Simulation summary

Compound & Symmetry & Case & Theory & Remark & Hole effective mass m_h* harmonically averaged over directions [m_0] \\
\hline
WMoSe2Te2 & P-6m2 & +1.5% uniaxial strain along [1-100] & rVV10 & doubtful & 0.862 \\